Calculated properties

crystal; symmetry; case; method; remark; result
Hf3Zr2N5; Cm; neutral Zr vacancy (site 2 of 2), 30-atom cell; HSE06; -; density of states N(E) averaged over approximately EF ± 0.4 eV 0.237 states/eV per atom
Y2MnIr4Si3; P-4m2; Zr on the Y site, 1 in 8; PBEsol; not the ground state; "density of states N(E) averaged over approximately EF ± 0.4 eV 0.593 states/eV per atom; near-EF spin polarization -7.24 %; total spin magnetic moment of the cell 5.809 μB; highest spin moment of any atom 1.708 μB"
Zr6GaAl; P-6m2; neutral Al-on-Ga antisite, 48-atom cell; r2SCAN+SOC; -; density of states N(E) averaged over approximately EF ± 0.4 eV 0.835 states/eV per atom
enargite-type Cu3SbS4; -; I on the S site (site 3 of 3), 1 in 16; PBEsol; -; density of states N(E) averaged over approximately EF ± 0.4 eV 0.395 states/eV per atom
BaCaRh2Ge2; P4mm; Sb on the Ge site (site 2 of 2), 1 in 8; r²SCAN; doubtful: the average over energy may be far from the value at the Fermi level itself, and can even change the other way; density of states N(E) averaged over approximately EF ± 0.4 eV 0.491 states/eV per atom
PdNb2S6; C2/m; Te substituting for S (site 2 of 3), 1 in 18; rVV10; -; density of states N(E) averaged over approximately EF ± 0.4 eV 0.196 states/eV per atom
Cu2Rh2Al7; C2/m; -; PBEsol; -; density of states N(E) averaged over approximately EF ± 0.4 eV 0.273 states/eV per atom
MoTiTe4; P-6m2; neutral Mo vacancy defect, 24-atom cell; r2SCAN+rVV10; -; density of states N(E) averaged over approximately EF ± 0.4 eV 0.596 states/eV per atom
Nb4GeC2Sb; P-6m2; Al on the Ge site, 1 in 4; PBEsol; -; density of states N(E) averaged over approximately EF ± 0.4 eV 0.474 states/eV per atom
NbPt3S8; P-3m1; -; HSE06+D3(BJ); -; "density of states N(E) averaged over approximately EF ± 0.4 eV 0.265 states/eV per atom; second-order elastic constant C11 134.1 GPa; second-order elastic constant C12 102.6 GPa; second-order elastic constant C13 31.08 GPa; second-order elastic constant C33 40.75 GPa; second-order elastic constant C44 26.54 GPa"
Nb2MoRu4Ag; P4/mmm; neutral Ag vacancy defect, 32-atom cell; HSE06; -; density of states N(E) averaged over approximately EF ± 0.4 eV 0.478 states/eV per atom
MgCoNi2C; P4/mmm; neutral Co vacancy, 30-atom cell; r²SCAN; -; density of states N(E) averaged over approximately EF ± 0.4 eV 0.577 states/eV per atom
Ca2NiAuN; P4/mmm; -; mBEEF; -; density of states N(E) averaged over approximately EF ± 0.4 eV 0.464 states/eV per atom
Au3Cu; Pm-3m; Fe substituting for Cu, 1 in 8; HISS; -; "density of states N(E) averaged over approximately EF ± 0.4 eV 0.290 states/eV per atom; near-EF spin polarization -20.91 %; total spin magnetic moment of the cell 3.484 μB; highest spin moment of any atom 3.674 μB"
Rb3As2; C2/c; -; PBEsol; -; density of states N(E) averaged over approximately EF ± 0.4 eV 0.821 states/eV per atom
YFeAl4; Pmma; -; TPSS; -; density of states N(E) averaged over approximately EF ± 0.4 eV 0.512 states/eV per atom